Simulation summary

Sn2Al3CrY3 [P-62m, #189] by DFT (r2SCAN) → n(Y 4d) per atom summed over filled states 2.2, DOS-weighted average of E − E_F over occupied Y 4d states -2.21 eV, n(Cr 3d) per atom summed over filled states 5.0, DOS-weighted average of E − E_F over occupied Cr 3d states -1.99 eV, n(Al 3p) per atom summed over filled states 2.3, DOS-weighted average of E − E_F over occupied Al 3p states -3.03 eV
NbNaO3 [Pmn21, #31] by DFT (r2SCAN) → average Na Bader charge 0.89 e, average Nb Bader charge 2.88 e, average O Bader charge -1.26 e
Pd2GeSi [P21/m] by DFT (r2SCAN) → average Pd Bader charge -0.50 e, average Ge Bader charge 0.32 e, average Si Bader charge 0.69 e
MnMoNbTi [F-43m, #216] by DFT (r2SCAN) → formation energy per atom -0.06 eV atom⁻¹
Hf2AuC [Cmcm] by DFT (r2SCAN) → orbital-resolved DOS at E_F for Hf 5d (eV⁻¹ per Hf atom) 0.73, orbital-resolved DOS at E_F for Au 5d (eV⁻¹ per Au atom) 0.090, orbital-resolved DOS at E_F for C 2p (eV⁻¹ per C atom) 0.11
Al5Mn2 [P63/mmc, #194] by DFT (r2SCAN) → shortest Mn–Al bond length 2.43 Å
RhNa2O2F [P-3m1, #164] by r2SCAN shifted to the HSE06 gap → n(E ⊥ c) at 589 nm 2.19, RI at 589 nm (along c) 1.87
AgZr2C [Cmcm, #63] by DFT (r2SCAN) → Re ε_r at 633 nm wavelength -1.8, absorptive part ε_2 of the complex permittivity for 633 nm light 18
K2FrI3 [P-3m1, #164] by r2SCAN+rVV10 → volume 48.0 Å³ per atom
KGeICl2 [P21/m, #11] by r2SCAN+rVV10 shifted to the HSE06 gap → computed excess of the optical onset over the energy gap 0.20 eV, direct-transition absorption onset at α = 10 × 10⁴ cm⁻¹ 3.09 eV, direct optical absorption coefficient α at λ = 589 nm 0.00 per μm, ideal PCE at 0.5 μm absorber thickness (direct transitions only) 5.1 %
C8H9Cl2NO4 [P-1, #2] by r2SCAN+rVV10 → shortest H–O bond length 0.99 Å, shortest H–N bond length 1.03 Å, shortest C–H bond length 1.09 Å, shortest C–O bond length 1.22 Å, nearest-neighbour spacing d(C–C) 1.36 Å, shortest C–Cl bond length 1.72 Å
RuLuB2 [Pnma, #62] by DFT (r2SCAN) → plasma energy ħω_p 2.09 eV, Fermi velocity v_F (rms) 1.82 ×10⁵ m/s, ρλ 22.4 ×10⁻¹⁶ Ω m², smallest principal plasma frequency 1.97 eV, largest principal value of ω_p 2.19 eV, ρ × λ (best axis) 20.5 ×10⁻¹⁶ Ω m²